Q: What does r2SCAN with semicore states give for an O atom (bonded to 2 In and 2 Zn at 2.02 to 2.26 Å) in amorphous In-Ga-Zn oxide (In:Ga:Zn = 1:1:4) (defect-free, quenched sample 1) (remark: such values missed their lab check; a learned potential made the glass)?
A: The quadrupole coupling C_Q of ¹⁷O is 4.10 MHz.

Q: What does r²SCAN give for an O atom (bonded to 2 In and 2 Zn at 2.01 to 2.23 Å) in amorphous oxide with a metal composition of In:Ga:Zn = 3:1:2 (pristine, quenched model 7) (remark: such values missed their lab check; a learned potential made the glass)?
A: The quadrupole coupling C_Q of ¹⁷O is 1.58 MHz and the field-gradient asymmetry η is 0.56.

Task: estimate the LAK on r2SCAN geometries result for an O atom (bonded to 3 In and 1 Ga; 3.65 Å from the defect) at an O vacancy holding one H (charge +1; as H on metal; the missing O was bonded to 2 In and 2 Zn; nearest metals In at 2.0 Å, Zn at 2.2 Å, Zn at 2.2 Å, In at 2.6 Å and Zn at 3.2 Å) in amorphous InGaZnO4 (remark: such values missed their lab check; a learned potential made the glass).
Answer: quadrupole coupling C_Q of ¹⁷O -4.12 MHz

Task: estimate the r2SCAN with semicore states result for an O atom (bonded to 2 In, 1 Ga and 1 Zn at 1.94 to 2.24 Å) in amorphous oxide with a metal composition of In:Ga:Zn = 2:1:3 (pristine, quenched model 2) (remark: such values missed their lab check; a learned potential made the glass).
Answer: quadrupole coupling C_Q of ¹⁷O 2.61 MHz

Q: What does HSE06 on r2SCAN geometries give for an O atom (bonded to 2 In, 1 Ga and 1 Zn; 2.76 Å from the defect) at an O vacancy (charge +2; the missing O was bonded to 2 In and 1 Zn; nearest metals Zn at 2.2 Å, In at 2.3 Å, In at 2.7 Å, Zn at 3.2 Å and In at 3.3 Å) in amorphous In-Ga-Zn oxide (In:Ga:Zn = 5:1:3) (remark: such values missed their lab check; a learned potential made the glass)?
A: The quadrupole coupling C_Q of ¹⁷O is -1.77 MHz.

Task: estimate the HSE06 on r2SCAN geometries result for an O atom (bonded to 3 In at 2.12 to 2.19 Å) in amorphous In2O3 (defect-free, quenched sample 1) (remark: such values missed their lab check; a learned potential made the glass).
Answer: quadrupole coupling C_Q of ¹⁷O 4.61 MHz

Q: What does r²SCAN give for an O atom (bonded to 3 In and 2 Zn; 3.48 Å from the defect) at interstitial H (charge +1; as a hydroxyl; nearest metals Zn at 2.4 Å, Zn at 2.5 Å, Zn at 2.5 Å, Zn at 2.5 Å and In at 2.6 Å) in amorphous In-Zn oxide (In:Zn = 1:3) (remark: such values missed their lab check; a learned potential made the glass; the sign means little, as η is near 1)?
A: The quadrupole coupling C_Q of ¹⁷O is 1.44 MHz and the field-gradient asymmetry η is 0.99.

Task: estimate the HSE06 on r2SCAN geometries result for an O atom (bonded to 3 Ga; 2.42 Å from the defect) at an O vacancy holding one H (charge +1; as H on metal; the missing O was bonded to 3 Ga; nearest metals Ga at 1.8 Å, Ga at 2.0 Å, Ga at 2.3 Å, Ga at 3.1 Å and Ga at 3.2 Å) in amorphous Ga2O3 (remark: such values missed their lab check; a learned potential made the glass).
Answer: quadrupole coupling C_Q of ¹⁷O 4.14 MHz

Task: estimate the HSE06 on r2SCAN geometries result for an O atom (bonded to 3 In and 1 Zn; 2.70 Å from the defect) at an O vacancy holding one H (charge -1; as H on metal; the missing O was bonded to 2 In and 1 Zn; nearest metals In at 1.7 Å, In at 2.1 Å, Zn at 2.1 Å, In at 3.4 Å and In at 3.5 Å) in amorphous oxide with a metal composition of In:Ga:Zn = 4:2:3 (remark: such values missed their lab check; a learned potential made the glass; metals trap two of the electrons, and in HSE06 such forms are almost never as stable as charge +1).
Answer: quadrupole coupling C_Q of ¹⁷O 1.76 MHz

Task: estimate the r2SCAN with semicore states result for an O atom (bonded to 1 In, 1 Ga and 2 Zn at 1.87 to 2.25 Å) in amorphous oxide with a metal composition of In:Ga:Zn = 1:1:2 (pristine, quenched model 6) (remark: such values missed their lab check; a learned potential made the glass).
Answer: quadrupole coupling C_Q of ¹⁷O -2.84 MHz

Task: estimate the r²SCAN result for an O atom (bonded to 2 In and 1 Ga; 3.94 Å from the defect) at interstitial H (charge +1; as a hydroxyl; nearest metals Ga at 2.3 Å, In at 2.5 Å, In at 2.5 Å, Ga at 2.7 Å and Ga at 2.9 Å) in amorphous In-Ga-O with In:Ga = 1:2 (remark: such values missed their lab check; a learned potential made the glass).
Answer: quadrupole coupling C_Q of ¹⁷O 4.48 MHz and field-gradient asymmetry η 0.39

Task: estimate the r2SCAN with semicore states result for an O atom (bonded to 4 Zn at 1.92 to 2.21 Å) in amorphous Ga-Zn oxide (Ga:Zn = 1:1) (defect-free, quenched sample 2) (remark: such values missed their lab check; a learned potential made the glass).
Answer: quadrupole coupling C_Q of ¹⁷O 3.38 MHz

Q: What does HSE06 on r2SCAN geometries give for an O atom (bonded to 2 In and 1 Ga; to 3 In and 1 Ga without the defect; 3.63 Å from the defect) at an O vacancy holding two H (charge 0; as two H on metals; the missing O was bonded to 3 In and 1 Ga; nearest metals In at 2.2 Å, In at 2.2 Å, In at 2.2 Å, Ga at 2.3 Å and In at 3.1 Å) in amorphous In-Ga-Zn oxide (In:Ga:Zn = 4:1:1) (remark: such values missed their lab check; a learned potential made the glass)?
A: The quadrupole coupling C_Q of ¹⁷O is 3.11 MHz.

Q: What does HSE06 on r2SCAN geometries give for an O atom (bonded to 1 In and 3 Zn; 3.33 Å from the defect) at an O vacancy (charge 0; the missing O was bonded to 4 Zn; nearest metals Zn at 1.4 Å, Zn at 1.7 Å, Zn at 2.1 Å, Zn at 2.5 Å and Zn at 3.6 Å) in amorphous In-Zn-O with In:Zn = 1:5 (remark: such values missed their lab check; a learned potential made the glass)?
A: The quadrupole coupling C_Q of ¹⁷O is 1.94 MHz.

Q: What does r²SCAN give for an O atom (bonded to 1 In and 3 Zn at 1.96 to 2.12 Å) in amorphous In-Zn-O with In:Zn = 1:1 (pristine, quenched model 3) (remark: such values missed their lab check; a learned potential made the glass; the sign means little, as η is near 1)?
A: The quadrupole coupling C_Q of ¹⁷O is -2.04 MHz and the field-gradient asymmetry η is 0.96.

Task: estimate the r2SCAN with semicore states result for an O atom (bonded to 2 In and 1 Ga at 1.84 to 2.16 Å) in amorphous oxide with a metal composition of In:Ga:Zn = 1:3:2 (pristine, quenched model 5) (remark: such values missed their lab check; a learned potential made the glass).
Answer: quadrupole coupling C_Q of ¹⁷O 5.79 MHz

Q: What does r²SCAN give for an O atom (bonded to 2 In and 1 Ga; 2.88 Å from the defect) at interstitial H (charge +1; as a hydroxyl; nearest metals Ga at 2.4 Å, In at 2.5 Å, Ga at 2.7 Å, Ga at 2.8 Å and In at 3.2 Å) in amorphous oxide with a metal composition of In:Ga:Zn = 2:2:1 (remark: such values missed their lab check; a learned potential made the glass)?
A: The quadrupole coupling C_Q of ¹⁷O is 5.30 MHz and the field-gradient asymmetry η is 0.27.

Q: What does r²SCAN give for an O atom (bonded to 2 Ga and 1 Zn at 1.83 to 1.97 Å) in amorphous Ga-Zn oxide (Ga:Zn = 5:1) (defect-free, quenched sample 2) (remark: such values missed their lab check; a learned potential made the glass)?
A: The quadrupole coupling C_Q of ¹⁷O is 5.46 MHz and the field-gradient asymmetry η is 0.66.

Q: What does HSE06 on r2SCAN geometries give for an O atom (bonded to 1 In, 1 Ga and 1 Zn; 2.76 Å from the defect) at interstitial H (charge -1; as H on metal; nearest metals Ga at 1.8 Å, In at 2.0 Å, Zn at 2.5 Å, In at 3.1 Å and Ga at 3.2 Å) in amorphous oxide with a metal composition of In:Ga:Zn = 2:1:1 (remark: such values missed their lab check; a learned potential made the glass; usually not the lowest form at this charge)?
A: The quadrupole coupling C_Q of ¹⁷O is 4.30 MHz.

Task: estimate the r²SCAN result for an O atom (bonded to 3 In and 1 Zn; 2.67 Å from the defect) at an O vacancy holding one H (charge +1; as H on metal; the missing O was bonded to 1 In and 3 Zn; nearest metals Zn at 1.8 Å, In at 2.1 Å, Zn at 2.4 Å, Zn at 2.4 Å and In at 3.6 Å) in amorphous In-Ga-Zn oxide (In:Ga:Zn = 5:1:6) (remark: such values missed their lab check; a learned potential made the glass; the sign means little, as η is near 1).
Answer: quadrupole coupling C_Q of ¹⁷O -1.29 MHz and field-gradient asymmetry η 0.95

Task: estimate the HSE06 on r2SCAN geometries result for an O atom (bonded to 1 Ga and 2 Zn at 1.80 to 2.01 Å) in amorphous oxide with a metal composition of In:Ga:Zn = 2:1:2 (pristine, quenched model 3) (remark: such values missed their lab check; a learned potential made the glass; the sign means little, as η is near 1).
Answer: quadrupole coupling C_Q of ¹⁷O 3.37 MHz

Q: What does HSE06 on r2SCAN geometries give for an O atom (bonded to 1 In and 2 Ga; 3.98 Å from the defect) at interstitial H (charge -1; as a hydroxyl; nearest metals Ga at 2.4 Å, Ga at 2.5 Å, Ga at 2.5 Å, Ga at 2.8 Å and In at 2.9 Å) in amorphous In-Ga-O with In:Ga = 1:1 (remark: such values missed their lab check; a learned potential made the glass; it may ionize in a larger cell; metals trap two of the electrons, and in HSE06 such forms are almost never as stable as charge +1; includes a lasting rearrangement of the glass)?
A: The quadrupole coupling C_Q of ¹⁷O is 3.10 MHz.

Task: estimate the r²SCAN result for an O atom (bonded to 1 In and 2 Ga; 2.71 Å from the defect) at interstitial H (charge -1; as H on metal; nearest metals Ga at 1.8 Å, In at 1.8 Å, In at 2.9 Å, Ga at 3.0 Å and Ga at 3.3 Å) in amorphous In-Ga oxide (In:Ga = 2:1) (remark: such values missed their lab check; a learned potential made the glass; usually not the lowest form at this charge).
Answer: quadrupole coupling C_Q of ¹⁷O 4.67 MHz and field-gradient asymmetry η 0.45

Task: estimate the r²SCAN result for an O atom (neighbours Zn at 1.85 Å (which has 3 O), Zn at 1.97 Å (5 O), In at 2.08 Å (4 O); 2.81 Å from the defect) at an O vacancy holding one H (charge +1; as H on metal; the missing O was bonded to 1 In, 1 Ga and 2 Zn; nearest metals Ga at 1.9 Å, Zn at 2.0 Å, Zn at 2.4 Å, In at 2.8 Å and Zn at 3.6 Å) in amorphous oxide with a metal composition of In:Ga:Zn = 1:3:6 (remark: such values missed their lab check; a learned potential made the glass).
Answer: quadrupole coupling C_Q of ¹⁷O 5.84 MHz and field-gradient asymmetry η 0.27